crystal & case & functional & remark & result \\
\hline
initially bare Ge(100), with buckled dimers (p(2×2)), then modified (added Cl: 4.7 per nm²) & recoil ejection of Cl from the surface, kick along the outward normal to the Cl atom, which has 1 Cl-Ge bond to the surface and is outermost, 1.28 nm² cell at 0 K & RPBE on r²SCAN geometries & the same calculation in r2SCAN missed its lab check on differences between elements' cohesive energies & neutral Cl removal energy at frozen geometry 3.28 eV \\
OH/H-terminated Si(100)-(2×1) (one of each per dimer, all OH on the same side of the row) after replacement of 0.8 OH per nm² by F & recoil ejection of SiF from the surface, entire SiF fragment knocked perpendicularly away from the surface, initially held by 3 Si–Si bonds with its Si atom 2.11 Å lower than the highest atom, lateral cell area 1.18 nm², 0 K & RPBE on r²SCAN geometries & the same calculation in r2SCAN missed its lab check on differences between elements' cohesive energies & unrelaxed removal energy of neutral SiF (all atoms fixed) 5.67 eV \\